DFT results

According to DFT (PBEsol), rhombohedral CoMnF₆ [R3̄] has a B_0 of 40 GPa. According to PBEsol+DMFT, tetragonal Cu₂Ag₂Ni₃ [I4mm] has a largest paramagnetic-state d-shell local moment at long times of 0.342 Bohr magnetons, a largest instantaneous d-electron local moment of 1.011 Bohr magnetons and a quasiparticle mass enhancement factor m*/m_b of 2.209. According to hybrid DFT (HSE06), tetragonal CoIr₂Nb [P4/mmm] has an elastic Debye temperature θ_D of 487.3 K. According to HISS, rhombohedral AgCo₃TaTi [R3m] has a calculated bandgap of 0.00 eV. At the SevenNet-0 (machine-learned potential) level, Hf5C4O [R-3m] shows a mean atomic volume of 12.4 Å^3/atom. At the DFT (PBEsol) level, ScY2Ga2N5 [Imm2] shows a mean atomic volume of 14.4 Å^3/atom. According to DFT-LDA, trigonal Se [P3₁21] (strained +4.5% in shear between [112̄0] and [0001]) (remark: doubtful: the result may owe much to the strain of another method's geometry) has a strong optical absorption onset E_onset at 10 μm⁻¹ of 1.663 eV. According to DFT (PBEsol), orthorhombic Al₂In₃B₃P₈ [P222] ((010) in-plane biaxial strain of +2%, no out-of-plane cell relaxation) has a CBM effective mass of 0.31 m_0.